With DFT (r2SCAN), we obtain for EuZnSn (Pnma) a volume of 24.8 Å³ per atom. With DFT (r2SCAN), we obtain for Ti3VO8 (Cmmm) a volume of 10.2 Å³ per atom. Calculations on La(CN$_{2}$)Cl (P2$_{1}$/m) with DFT (r2SCAN) yield a density of 4.43 g/cm³, an energy above competing phases of -48 meV/atom and a cohesive energy of 5.95 eV/atom. With DFT (r2SCAN), we obtain for Sr2CuOsO6 (I4/m) a density of 7.10 g/cm³, an energy above competing phases of 8 meV/atom, a cohesive energy of 5.23 eV/atom and a states at Fermi level of 0.46 per eV per atom. Calculations on NiInCl$_{3}$ (nickel indium chloride) (P4/mbm) with r2SCAN+U+rVV10 yield a formation energy of -0.95 eV per atom. With DFT (r2SCAN), we obtain for CaFeSiN3 (Cc) a spin polarisation of a current along its best direction of 0.0 %, a largest altermagnetic splitting of 0.00 eV, a mean altermagnetic splitting of 0.000 eV and a lead of the best altermagnetic order over the best other of -7.2 meV per magnetic atom. With r2SCAN+U, with Eu²⁺ and U = 5 eV, we obtain for SrEuF$_{4}$ (strontium europium fluoride) (P4/mmm) a position of the lowest empty 4f level by r2SCAN+U of 15.5 eV and a position of the highest filled 4f level by r2SCAN+U of 4.7 eV. Calculations on FeGaN$_{2}$F$_{6}$ (Ima2) with r2SCAN+U yield a largest atomic moment of 4.10 μB, a magnetisation of 0.00 T and a lead of parallel spins over the best other order of -44 meV per magnetic atom. Calculations on K$_{2}$MoCl$_{6}$ (potassium molybdenum chloride) (I4/mmm) with r2SCAN+U+rVV10 yield a formation energy of -1.67 eV per atom. Measurements on K2MoCl6 (Fm-3m) find a formation enthalpy of -1464 kJ/mol. Calculations on RaBaF4 (R-3m) with hybrid DFT (HSE06) yield a calculated least direct gap of 8.37 eV. Calculations on Li$_{2}$ZrN$_{2}$ (lithium zirconium nitride) (P$\bar{3}$m1) with DFT (r2SCAN) yield a density of 4.37 g/cm³ and a cohesive energy of 5.00 eV/atom. Calculations on LiCaC$_{2}$N (Cm) with DFT-PBEsol yield a magnetic moment of 0.00 μB per atom. With DFT (r2SCAN), we obtain for Fe3InSnS2 (R-3m) a largest atomic moment of 2.46 μB, a magnetisation of 0.69 T, a size of the spin polarisation at Fermi level of 15 % and a lead of parallel spins over the best other order of 9 meV per magnetic atom. With hybrid DFT (HSE06), we obtain for PbAu2F8 (I4/m) a magnetic moment of 0.00 μB per atom. With DFT (r2SCAN), we obtain for ScAl$_{2}$N$_{3}$ (scandium aluminum nitride) (Cmc2$_{1}$) a volume of 11.5 Å³ per atom. With DFT (r2SCAN), we obtain for KGa(CO$_{3}$)$_{2}$ (R$\bar{3}$) a formation energy of -1.77 eV per atom.